r²SCAN+rVV10 gives the reaction Ru(PhEt)(Et-chd·H)* + H2 → Ru(Et-chd·H)(H2)* + PhEt (with further changes of bonds) on methylated amorphous SiO2 (a model of SiOCH), with 2.8 Si-CH3 and 1.4 OH per nm², carrying the product of O-H* + Ru(PhEt)(Et-chd) → O-Ru(PhEt)(Et-chd·H)* (supercell area of 1.45 nm²) (remark: not checked against measurements; a structure isn't fully relaxed; one patch of a glass that a learned potential made; other bonds change too; the slab may have a lower form) an energy of the adsorbed products relative to the separated reactants of -0.14 eV, an energy of the separated products relative to the separated reactants of 0.38 eV and an E_des of the gaseous product of 0.53 eV.
B2GP-PLYP-D3(BJ)//ωB97X-D3(BJ) gives gaseous InH2(OEt) (name: ethoxodihydridoindium) (remark: not checked against measurements) an ionisation energy (vertical) of 9.54 eV, an AIE of 8.71 eV, an EA_v of 0.08 eV, an electron affinity (adiabatic) of 0.65 eV and a VDE (anion) of 1.50 eV.
GGA-PBEsol gives the Σ3 (55-1)/(117)[1-10] asymmetric tilt grain boundary in rock-salt TaC (remark: not checked against measurements; a lower structure may exist) an ideal work of separation of 4.31 J/m2.
ωB97M-V//ωB97X-D3(BJ) predicts that gaseous Si(CH2tBu)F3 (name: trifluoro(neopentyl)silane) (remark: not checked against measurements; the ion is at best metastable) has a VDE (anion) of 1.59 eV.
r²SCAN gives S on N's site in β-Si3N4 (P63/m) (in its lowest form at each charge) (remark: a doubtful state; not checked against measurements) a minimum eigenvalue of the elastic dipole tensor P(q = -1), electron chemical potential at the VBM (positive for a defect that expands the host) of 6.9 eV, an intermediate principal component of the defect elastic dipole in charge state -1, Fermi energy at the valence-band maximum, positive for a defect that expands the host of 15.4 eV and an elastic dipole tensor, max. principal value (q = -1, EF at VBM, > 0 for expansion) of 25.9 eV.
scalar-relativistic r²SCAN gives an isolated neutral H–Sr atom pair (energies in the center-of-mass system, collision at zero impact parameter, lowest state found) (remark: not checked against measurements) a distance of closest approach at 1000 eV of 0.1773 angstrom and a distance of closest approach at 3000 eV of 0.0933 angstrom.
r²SCAN predicts that an O atom (bonded to 2 Ga and 1 Zn; 3.61 Å from the defect) at an O vacancy (charge 0; the missing O was bonded to 1 Ga and 2 Zn; nearest metals Ga at 1.6 Å, Zn at 1.7 Å, Zn at 2.1 Å, Zn at 2.9 Å and Ga at 3.0 Å) in InGaZnO4 (amorphous, low density, 5.24 g/cm³) (remark: not checked against measurements; a learned potential made the glass; includes a lasting rearrangement of the glass; with the core hole its sign may differ) has an initial-state contribution to the O 1s binding energy shift from the average over O atoms in the defect-free film of -0.11 eV and an initial-state O 1s core-level binding energy shift relative to the same atom in the defect-free structure of -0.29 eV.
ωB97M-V/C-PCM//B3LYP-D4 gives Si(OH)3–OSi(OH)3 + H2O (aqueous Si–O cleavage, SiO2 cluster model) (1 further explicit water, in pure water, associative path) (remark: this method missed its lab check; the change with temperature is unreliable) a log10 of the Eyring rate constant per bond (s⁻¹) in pure water at 80 °C of -5.1 and a log10 of the Eyring rate constant per bond (s⁻¹) in pure water at 160 °C of -3.5.